formula & space group & case & functional & remark & result & observed \\
\hline
tetragonal Y$_5$Ag & P4/mmm, #123 & $\mathrm{Ta_{Y}}$ (site 1 of 3), 1 of 20 replaced & DFT-r2SCAN & doubtful & substitution energy E$_{sub}$ 1.29 eV & - \\
tetragonal Co$_2$Ni$_7$PtPd$_2$ & I4mm, #107 & - & DFT-HSE06 & - & calculated bandgap energy 0.00 eV & - \\
kesterite Cu$_2$ZnSnSe$_4$ & I$\bar{4}$, #82 & - & HSE12 & - & calculated widest DOS gap near the Fermi level E$_F$ 1.261 eV; calculated E$_{LUMO}$ − E$_{HOMO}$ 1.261 eV & band gap = 1.0 eV (tetragonal) \\
V13W3 & Amm2 & Ti substituting for W (next to 12 V and 2 W), 1 in 6 & DFT-r2SCAN & - & near-Fermi-level density of states (DOS, window half-width ≈ 0.4 eV) 1.411 states/eV per atom & - \\